DFT results

Mg₁₂HfV₄O₁₈ (P2/m, No. 10), temperature: 300 | r2SCAN+U | relative weight of four-phonon processes in the scattering of heat-conducting phonons at room temperature (r2SCAN+U Boltzmann transport) 7.7 % | phonon mean free path at 50% cumulative lattice thermal conductivity at room temperature (BTE, r2SCAN+U) 19.3 nm